Calculated properties

According to r2SCAN ΔSCF on HSE06 geometries, an O atom (bonded to 2 Si at 1.64 Å with an angle of 123°; 2.7 Å from the defect's centre; 3.6 Å into the amorphous SiO2 from the interface) at a Si dangling bond (backed by three O) with added OH (charge 0; 4.5 Å into the amorphous SiO2 from the interface) in a stack of SiO2-capped Si0.75Ge0.25(110) pseudomorphically strained to silicon (remark: atoms' shifts narrowly missed their lab check; one small model of the interface) has an O 1s CLS vs. mean BE inside defect-free a-SiO2 of 0.12 eV. At the r2SCAN ΔSCF level, an O atom (of a hydroxyl; neighbours Zn at 1.97 Å (which has 4 O), Zn at 2.06 Å (3 O), Zn at 2.36 Å (5 O); H at 0.984 Å; 0.98 Å from the defect) at interstitial H (charge -1; as a hydroxyl; nearest metals Zn at 2.5 Å, Zn at 2.6 Å, Zn at 2.7 Å, Zn at 2.8 Å and Zn at 2.9 Å) in a-Ga-Zn-O (cation ratio Ga:Zn = 1:5) (remark: a learned potential made the glass; metals trap two of the electrons, and in HSE06 such forms are almost never as stable as charge +1; includes a lasting rearrangement of the glass; without the cell's charged background, about 0.2 eV higher per unit of positive charge) shows an O 1s core-level shift (CLS) from the mean O binding energy in the pristine film of 0.89 eV. According to LAK ΔSCF on r2SCAN geometries, an O atom (neighbours Ga at 1.86 Å (which has 4 O), In at 2.14 Å (6 O), In at 2.32 Å (6 O), In at 2.39 Å (6 O)) in a-In-Ga-O (cation ratio In:Ga = 3:1) (non-defective cell, melt-quench realization 7) (remark: not checked against measurements; a learned potential made the glass) has an O 1s core-level shift (CLS) from the mean O binding energy in the pristine film of -0.01 eV. According to r2SCAN ΔSCF, an O atom (neighbours Ga at 1.85 Å (which has 4 O), Ga at 1.92 Å (4 O), Ga at 1.97 Å (4 O); 1.42 Å from the defect) at an O vacancy (charge +2; the missing O was bonded to 3 Ga; nearest metals Ga at 2.0 Å, Ga at 2.2 Å, Ga at 2.2 Å, Ga at 3.1 Å and Ga at 3.6 Å) in a-Ga-Zn-O (cation ratio Ga:Zn = 5:1) (remark: not checked against measurements; a learned potential made the glass; without the cell's charged background, about 0.2 eV higher per unit of positive charge) has an O 1s core-level shift (CLS) from the mean O binding energy in the pristine film of 0.83 eV. At the r2SCAN ΔSCF on HSE06 geometries level, an O atom (bonded to 1 O at 1.44 Å, 2 Hf at 2.25 to 2.37 Å and 1 La at 2.47 Å; bonded to the added La; 2.4 Å into the amorphous HfO2 from the interface) at an O vacancy with 2 La in place of 2 Hf beside it (charge +2; 1.5 Å into the amorphous HfO2 from the interface) in a stack of amorphous HfO2 on amorphous In2O3 (remark: atoms' shifts narrowly missed their lab check; one small model of the interface; includes a wider rearrangement of the stack) shows an O 1s binding energy shift with respect to the same atom without the defect of 3.00 eV. At the HSE06 ΔSCF on r2SCAN+rVV10 geometries level, an O atom (in C3H6O; bonded to C, and to Si of the surface) of reacted acetone (turned into C4H9O (with CH3 from the slab, on Si)) on amorphous SiO2 bearing 2.1 trimethylsiloxy (OSiMe3) groups and 2.1 OH per nm² (surface concentration Γ = 0.69 nm⁻²) (remark: not checked against measurements; one small patch, and a learned potential made the glass; the surface is metastable, as it has a lower form; other products may be lower) shows a core-level O 1s binding-energy shift (relative to O bonded to C in gaseous acetone) of -1.37 eV. At the r2SCAN ΔSCF level, an O atom (of a hydroxyl; neighbours Ga at 1.83 Å (which has 4 O), Ga at 2.03 Å (6 O); H at 0.978 Å; 0.98 Å from the defect) at interstitial H (charge -1; as a hydroxyl; nearest metals Ga at 2.3 Å, Ga at 2.5 Å, Ga at 2.7 Å, Ga at 2.8 Å and Ga at 3.0 Å) in Ga2O3 (amorphous) (remark: a learned potential made the glass; metals trap two of the electrons; includes a lasting rearrangement of the glass; without the cell's charged background, about 0.2 eV higher per unit of positive charge) shows an O 1s core-level shift (CLS) from the mean O binding energy in the pristine film of 0.95 eV. At the PBEsol ΔSCF on r2SCAN geometries level, a complex of a substitutional aluminum impurity at the silicon site and silicon on the hafnium site in zircon-type hafnium(IV) silicate (charge -1, atom: O with 1 Al at 1.74 Å and 2 Hf at 2.03 to 2.20 Å, 1.7 Å from the defect) (remark: such values missed their lab check) shows an O 1s core-level binding energy shift from the defect-free crystal of -1.19 eV. According to PBEsol ΔSCF on r2SCAN+rVV10 geometries, an O atom (bonded to H and C, and to In of the surface; donating an H bond to O) of intact adsorbed EtOH on clean bixbyite In2O3(111) surface (surface concentration Γ = 0.56 nm⁻²) (remark: not checked against measurements) has an O 1s core-level binding-energy shift from O bonded to H and C in ethanol vapor of -0.78 eV. According to PBEsol ΔSCF on r2SCAN geometries, a complex of a substitutional tin impurity at the hafnium site and a substitutional zirconium impurity at the hafnium site in monoclinic hafnium(IV) oxide (charge 0, atom: O with 1 Sn at 2.05 Å, 1 Zr at 2.07 Å and 1 Hf at 2.13 Å, 2.0 Å from the defect) (remark: such values missed their lab check) has an oxygen 1s core-electron binding energy minus its value at the same site in the defect-free lattice of 0.01 eV and an O 1s core-level binding energy shift relative to the average over O sites in the perfect crystal of -0.22 eV. At the HSE06 ΔSCF level, an O atom (bonded to 1 Al at 1.79 Å, 1 Ga at 1.80 Å and 1 In at 2.23 Å; 2.4 Å from the defect's centre; 0.4 Å into the amorphous InGaZnO4 from the interface) at an O vacancy (charge +2; 0.2 Å into the amorphous InGaZnO4 from the interface) in a stack of bilayer of a-Al2O3 on top of a-InGaZnO4 (remark: atoms' shifts narrowly missed their lab check; one small model of the interface; includes a wider rearrangement of the stack; not converged with the cell's size) shows an O 1s binding energy shift with respect to the same atom without the defect of 0.89 eV. According to r2SCAN ΔSCF on HSE06 geometries, an O atom (bonded to 2 Si at 1.61 to 1.64 Å with an angle of 152°; 3.4 Å from the defect's centre; 0.6 Å into the amorphous Si4O5N2 from the interface) at an O vacancy with added H (charge +1; 0.1 Å into the Si from the interface) in a stack of Si4O5N2 on Si(001) (remark: atoms' shifts narrowly missed their lab check; one small model of the interface) has an O 1s CLS vs. mean BE inside defect-free a-Si4O5N2 of -0.13 eV. According to r2SCAN ΔSCF, a complex of a substitutional aluminum impurity at the titanium site and interstitial hydrogen in rutile (titanium(IV) oxide) (charge 0, atom: O with 2 Ti at 1.89 to 1.96 Å and 1 Al at 1.91 Å, 1.9 Å from the defect) (remark: such values missed their lab check) has an O 1s core-level binding energy shift from the defect-free crystal of 0.00 eV, an initial-state component of the oxygen 1s XPS chemical shift, referenced to the defect-free host of -0.23 eV and a final-state contribution to the O 1s core-level shift relative to the perfect crystal of 0.23 eV. At the r2SCAN ΔSCF level, an O atom (of a hydroxyl; neighbours In at 2.17 Å (which has 5 O), In at 2.26 Å (6 O), Zn at 2.26 Å (5 O); H at 0.971 Å; 0.97 Å from the defect) at interstitial H (charge +1; as a hydroxyl; nearest metals In at 2.6 Å, Zn at 2.7 Å, In at 2.8 Å, Zn at 2.9 Å and In at 3.0 Å) in amorphous multicomponent oxide with In, Ga and Zn cations in a mole ratio of 1:2:1 (remark: a learned potential made the glass; without the cell's charged background, about 0.2 eV higher per unit of positive charge) shows an O 1s core-level shift (CLS) from the mean O binding energy in the pristine film of 1.55 eV. According to HSE06 ΔSCF on r2SCAN geometries, an O atom (neighbours Ga at 1.93 Å (which has 5 O), Ga at 1.95 Å (4 O), Zn at 2.01 Å (4 O), Zn at 2.22 Å (4 O); 2.64 Å from the defect) at an O vacancy (charge 0; the missing O was bonded to 1 Ga and 3 Zn; nearest metals Zn at 1.4 Å, Zn at 1.8 Å, Zn at 2.1 Å, Ga at 2.2 Å and Ga at 3.5 Å) in a-Ga-Zn-O (cation ratio Ga:Zn = 1:1) (remark: not checked against measurements; a learned potential made the glass) has an O 1s core-level shift (CLS) from the mean O binding energy in the pristine film of -0.01 eV. At the LAK ΔSCF on r2SCAN geometries level, an O atom (of a hydroxyl; neighbours Zn at 1.94 Å (which has 5 O), In at 2.05 Å (6 O), In at 2.52 Å (6 O); H at 1.004 Å; 1.0 Å from the defect) at interstitial H (charge -1; as a hydroxyl; nearest metals Ga at 2.3 Å, Zn at 2.5 Å, In at 2.6 Å, Ga at 3.1 Å and In at 3.1 Å) in amorphous In-Ga-Zn oxide (In:Ga:Zn = 2:3:1) (remark: a learned potential made the glass; metals trap two of the electrons, and in HSE06 such forms are almost never as stable as charge +1; includes a lasting rearrangement of the glass; without the cell's charged background, about 0.2 eV higher per unit of positive charge) shows an O 1s core-level shift (CLS) from the mean O binding energy in the pristine film of 1.19 eV. According to PBEsol ΔSCF on r2SCAN geometries, a substitutional palladium impurity at the titanium site in tetragonal strontium titanium trioxide (space group I4/mcm) (charge 0, atom: O with 1 Ti at 1.94 Å, 1 Pd at 1.98 Å and 4 Sr at 2.65 to 2.86 Å, 2.0 Å from the defect) (remark: such values missed their lab check) has an oxygen 1s core-electron binding energy minus its value at the same site in the defect-free lattice of 0.34 eV and an O 1s core-level binding energy shift relative to the average over O sites in the perfect crystal of 0.33 eV. According to HSE06 ΔSCF, an O atom (bonded to 2 Si at 1.61 to 1.63 Å with an angle of 142°; 2.1 Å from the defect's centre; 5.5 Å into the amorphous SiO2 from the other interface) at a Si dangling bond (backed by three O) with added Cl (charge 0; 5.7 Å into the amorphous SiO2 from the interface) in a stack of nitrided SiO2 on Si(001) (remark: atoms' shifts narrowly missed their lab check; one small model of the interface) has an O 1s CLS vs. mean BE inside defect-free a-SiO2 of 0.39 eV. At the PBEsol ΔSCF on HSE06 geometries level, an O atom (bonded to 2 Hf at 2.00 to 2.01 Å and 1 La at 2.32 Å; 4.9 Å from the defect's centre; 2.3 Å into the amorphous HfO2 from the SiO2/HfO2 interface nearest the channel's upper face) at an O vacancy with added H (charge +1; at the SiO2/HfO2 interface nearest the channel's upper face) in a stack of Si(001)-supported HfO2/SiO2 containing La dopants (remark: atoms' shifts narrowly missed their lab check; one small model of the interface; includes a wider rearrangement of the stack; atoms move off their sites) shows an O 1s binding energy shift with respect to the same atom without the defect of 0.01 eV, an O 1s binding-energy shift excluding final-state screening, vs. the same atom with no defect of 0.06 eV and a ΔEB^final(O 1s), screening term only, vs. the same atom without the defect of -0.05 eV. At the LAK ΔSCF on r2SCAN geometries level, an O atom (bonded to 4 Hf at 2.15 to 2.74 Å; 2.0 Å from the defect's centre; 3.9 Å into the monoclinic HfO2(010) from the electrode's outer plane) at an O vacancy (4.4 Å into the monoclinic HfO2(010) from the electrode's outer plane) in a stack of monoclinic-phase HfO2(010) between two W(110) electrodes (remark: atoms' shifts narrowly missed their lab check; one small model of the interface; a lower structure may be missing; the shift's zero is unsure by a few tenths of an eV) shows an O 1s BE shift (zero at the mean line of defect-free monoclinic HfO2(010), 3–5.5 Å from the metal) of 0.46 eV. At the LAK ΔSCF on r2SCAN geometries level, an O atom (neighbours Zn at 2.03 Å (which has 4 O), In at 2.11 Å (6 O), Ga at 2.15 Å (5 O), In at 2.31 Å (4 O), Zn at 2.45 Å (5 O); 3.26 Å from the defect) at an O vacancy holding one H (charge -1; as H on metal; the missing O was bonded to 1 In, 1 Ga and 2 Zn; nearest metals In at 2.0 Å, Zn at 2.0 Å, Zn at 2.1 Å, Ga at 2.2 Å and Zn at 3.4 Å) in amorphous In-Ga-Zn oxide (In:Ga:Zn = 1:1:2) (remark: not checked against measurements; a learned potential made the glass; metals trap two of the electrons, and in HSE06 such forms are almost never as stable as charge +1; without the cell's charged background, about 0.2 eV higher per unit of positive charge) shows an O 1s core-level shift (CLS) from the mean O binding energy in the pristine film of -0.92 eV. According to HSE06 ΔSCF on r2SCAN geometries, an O atom (neighbours Zn at 1.94 Å (which has 4 O), In at 2.09 Å (6 O), In at 2.27 Å (6 O), In at 2.30 Å (6 O)) in a-In-Zn-O (cation ratio In:Zn = 2:1) (non-defective cell, melt-quench realization 3) (remark: not checked against measurements; a learned potential made the glass) has an O 1s core-level shift (CLS) from the mean O binding energy in the pristine film of -0.12 eV. According to LAK ΔSCF on r2SCAN geometries, an O atom (neighbours Ga at 1.85 Å (which has 4 O), In at 2.14 Å (5 O), In at 2.32 Å (6 O), In at 2.33 Å (6 O)) in amorphous In-Ga oxide (In:Ga = 2:1) (defect-free, quenched sample 6) (remark: not checked against measurements; a learned potential made the glass) has an O 1s core-level shift (CLS) from the mean O binding energy in the pristine film of 0.16 eV. At the PBEsol ΔSCF on r2SCAN geometries level, an O atom (bonded to 2 W at 1.99 to 2.11 Å and 1 Hf at 2.04 Å; 2.9 Å from the defect's centre; 1.3 Å outside the electrode's outer plane that the polarization points away from) at N on O's site (1.3 Å outside the electrode's outer plane that the polarization points away from) in a stack of slab of orthorhombic Hf0.5Zr0.5O2 between the (001) faces of two tungsten electrodes, with a further 6.0 O atoms per square nanometre (remark: atoms' shifts narrowly missed their lab check; one small model of the interface; the stack has a lower, rebuilt form; the shift's zero is unsure by a few tenths of an eV) shows an O 1s binding-energy shift relative to the defect-free orthorhombic Hf0.5Zr0.5O2 mean line, 3–5.5 Å from the metal interface of -0.49 eV, an initial-state part of the O 1s shift (relative to the mean line 3 to 5.5 Å from the metal in the orthorhombic Hf0.5Zr0.5O2 without the defect) of 0.11 eV and a final-state (screening) part of the O 1s shift (relative to the mean line 3 to 5.5 Å from the metal in the orthorhombic Hf0.5Zr0.5O2 without the defect) of -0.60 eV. At the LAK ΔSCF on r2SCAN geometries level, an O atom (of a hydroxyl; neighbours Ga at 1.95 Å (which has 4 O), In at 2.20 Å (5 O), In at 2.35 Å (6 O); H at 0.990 Å; 0.99 Å from the defect) at interstitial H (charge +1; as a hydroxyl; nearest metals Ga at 2.4 Å, In at 2.5 Å, In at 2.8 Å, In at 2.9 Å and In at 3.0 Å) in amorphous In-Ga-Zn oxide (In:Ga:Zn = 3:2:1) (remark: a learned potential made the glass; without the cell's charged background, about 0.2 eV higher per unit of positive charge) shows an O 1s core-level shift (CLS) from the mean O binding energy in the pristine film of 2.20 eV. According to HSE06 ΔSCF on r2SCAN+rVV10 geometries, a surface O atom (bonded to H and 2 La, and to Ta of the adsorbate; donating an H bond to O; 0.1 Å above the adsorbate-free surface's top heavy atom) beside the adsorbed product of the step O-H* + Ta(NMe2)5 → O-Ta(NMe2)4* + HNMe2 on La2O3(0001) (hexagonal, hydroxylated, 10.0 OH/nm²) (surface concentration Γ = 0.83 nm⁻²) (remark: its lab check passed, but had no case like this; one of several forms of this termination; the surface is metastable, as it has a lower form; the substrate's O line converged slowly; the product may have lower forms; a little less sure, as it converged slowly) has a binding energy offset of the oxygen 1s photoemission peak from the substrate's own peak of 2.62 eV. According to r2SCAN ΔSCF on HSE06 geometries, an O atom (bonded to 2 Si at 1.61 to 1.66 Å with an angle of 122°; 4.2 Å from the defect's centre; 1.6 Å into the amorphous SiO2 from the interface) at an O vacancy (charge +2; 0.4 Å into the orthorhombic Hf0.5Zr0.5O2 from the interface) in a stack of orthorhombic Hf0.5Zr0.5O2(100) film on an amorphous SiO2 substrate (remark: atoms' shifts narrowly missed their lab check; one small model of the interface; the alloy is an ordered stand-in) has an O 1s binding energy shift with respect to the same atom without the defect of 2.64 eV. According to r2SCAN ΔSCF, an O atom (of a hydroxyl; neighbours Zn at 2.05 Å (which has 4 O), Zn at 2.12 Å (5 O), Zn at 2.13 Å (5 O); H at 0.965 Å; 0.97 Å from the defect) at interstitial H (charge -1; as a hydroxyl; nearest metals Zn at 2.5 Å, Zn at 2.5 Å, In at 2.7 Å, Zn at 2.7 Å and Zn at 2.8 Å) in amorphous multicomponent oxide with In, Ga and Zn cations in a mole ratio of 1:1:4 (remark: a learned potential made the glass; metals trap two of the electrons, and in HSE06 such forms are almost never as stable as charge +1; includes a lasting rearrangement of the glass; without the cell's charged background, about 0.2 eV higher per unit of positive charge) has an O 1s core-level shift (CLS) from the mean O binding energy in the pristine film of 1.13 eV. At the PBEsol ΔSCF on r2SCAN+rVV10 geometries level, an O atom (in C12H10Co2O6; bonded to C; one of 5 alike) of reacted dicobalt hexacarbonyl tert-butylacetylene (rearranged) on hydroxylated monoclinic ZrO2(-111), with 4.5 bridging OH per nm² (coverage 0.75 per nm²) (remark: not checked against measurements; other products may be lower; less sure, as electrons probably drifted into a level that the hole pulls down) shows a core-level O 1s binding-energy shift (relative to O bonded to C in gaseous CCTBA) of -0.81 eV. According to PBEsol ΔSCF on HSE06 geometries, an O atom (bonded to 1 Si at 1.67 Å and 1 Al at 1.77 Å with an angle of 127°; 2.3 Å from the defect's centre; 0.9 Å into the amorphous Al2O3 from the interface at the Si face (0001) of 4H-SiC) at an O vacancy (charge +2; 2.9 Å into the amorphous Al2O3 from the interface at the Si face (0001) of 4H-SiC) in a stack of Al2O3/4H-SiC(0001) stack (remark: atoms' shifts narrowly missed their lab check; one small model of the interface; includes a wider rearrangement of the stack; atoms move off their sites) has an O 1s CLS vs. mean BE inside defect-free a-Al2O3 of -0.53 eV, an O 1s ΔBE (initial-state part, ref. mean BE inside a-Al2O3 without the defect) of 0.01 eV and a core-hole relaxation contribution to the O 1s chemical shift vs. the defect-free a-Al2O3 interior average of -0.54 eV. According to r2SCAN ΔSCF on HSE06 geometries, an O atom (bonded to 1 H at 0.96 Å and 2 Hf at 2.11 to 2.19 Å; bonded to the added H; 2.3 Å into the amorphous HfO2 from the interface) at an O vacancy with added 2 H (charge +2; 1.4 Å into the amorphous HfO2 from the interface) in a stack of HfO2 on Si(001) (remark: atoms' shifts narrowly missed their lab check; one small model of the interface; the passivant doesn't stay bonded at the defect) has an O 1s binding energy shift with respect to the same atom without the defect of 2.63 eV. At the LAK ΔSCF on r2SCAN geometries level, an O atom (neighbours Zn at 1.95 Å (which has 4 O), Zn at 1.98 Å (4 O), In at 2.04 Å (5 O), Zn at 2.06 Å (4 O); 3.08 Å from the defect) at an O vacancy with one H 3.9 Å away (charge -1; as H on metal; the missing O was bonded to 1 In and 3 Zn; the metals nearest to the vacant site are In at 1.7 Å, Zn at 1.8 Å, In at 2.4 Å, In at 2.5 Å and Zn at 3.2 Å) in a-In-Zn-O (cation ratio In:Zn = 1:2) (remark: not checked against measurements; a learned potential made the glass; it may ionize in a larger cell; metals trap two of the electrons, and in HSE06 such forms are almost never as stable as charge +1; includes a lasting rearrangement of the glass; without the cell's charged background, about 0.2 eV higher per unit of positive charge) shows an O 1s core-level shift (CLS) from the mean O binding energy in the pristine film of -0.14 eV.